Simulation summary

amorphous indium-zinc oxide (5:1 In:Zn), In atom (bonded to 5 O at 2.05 to 2.19 Å), defect-free, quenched sample 7 by r2SCAN (remark: such values missed their lab check, which had only other elements; a learned potential made the glass; the sign means little, as η is near 1) => quadrupole coupling C_Q of ¹¹⁵In 164 MHz, field-gradient asymmetry η 0.97
amorphous InGaZnO4 cooled from the melt at 270 K/ps, In atom (bonded to 5 O; to 6 O without the defect; 2.54 Å from the defect) at an O vacancy with one H 4.0 Å away (charge -1; as H on metal; the missing O was bonded to 2 In and 1 Ga; the metals nearest to the vacant site are Zn at 1.7 Å, In at 2.0 Å, In at 2.5 Å, Zn at 3.0 Å and Ga at 3.5 Å) by HSE06 on r2SCAN geometries (remark: such values missed their lab check, which had only other elements; a learned potential made the glass; it may ionize in a larger cell; metals trap two of the electrons, and in HSE06 such forms are almost never as stable as charge +1) => quadrupole coupling C_Q of ¹¹⁵In 222 MHz
amorphous In-Ga-Zn oxide (In:Ga:Zn = 2:3:1), In atom (bonded to 5 O; 3.54 Å from the defect) at an O vacancy (charge 0; the missing O was bonded to 2 In, 1 Ga and 1 Zn; nearest metals Zn at 1.6 Å, Ga at 1.7 Å, In at 2.4 Å, In at 2.6 Å and In at 3.5 Å) by r2SCAN (remark: such values missed their lab check, which had only other elements; a learned potential made the glass) => quadrupole coupling C_Q of ¹¹⁵In 212 MHz, field-gradient asymmetry η 0.21
amorphous indium-gallium oxide (1:2 In:Ga), In atom (bonded to 5 O; 2.58 Å from the defect) at interstitial H (charge +1; as a hydroxyl; nearest metals Ga at 2.5 Å, In at 2.6 Å, Ga at 2.6 Å, In at 2.7 Å and In at 2.9 Å) by HSE06 on r2SCAN geometries (remark: such values missed their lab check, which had only other elements; a learned potential made the glass) => quadrupole coupling C_Q of ¹¹⁵In 231 MHz